Calculated properties

Within ωB97X-D3(BJ), gas-phase protolytic ligand exchange between NbF5 and CH3C(O)OH forming Nb(CH3C(O)O)F4 and HF is found to have a Nb–O internuclear separation for the new bond in the first-listed product of 2.13 Å, a Mayer bond index for the Nb-O bond formed in the first product of 1.13, a Hirshfeld charge of Nb in the first product of 1.08 e, a d(H–F) of the new bond in the second product of 0.93 Å and a H-F Mayer BO (bond formed, product 2) of 0.97.